DFT results

| Crystal | Space group | Case | Functional | Remark | Result |
|---|---|---|---|---|---|
| TiNbMo5 | Fmm2 | (010) surface, 11.2 Å film | r2SCAN meta-GGA | - | surface energy per unit area 2.7 J m⁻² |
| cementite-type Cr3C | - | (010) surface, 16.5 Å film | DFT (PBEsol) | - | density of states N(E) averaged over approximately EF ± 0.2 eV 0.917 states/eV per atom |
| SnGeSi4 | I-4m2 | neutral Ge on the Si site (Ge_Si) (next to 2 Ge and 2 Si), 30-atom cell | DFT-LDA | - | calculated largest gap near EF 0.309 eV; calculated highest occupied to lowest unoccupied eigenvalue gap 0.309 eV |
| MnSbS2Cl | Pnma | (010) surface, 3.8 Å film | sX-LDA | not the ground state | valence band maximum below the vacuum level 6.8 eV |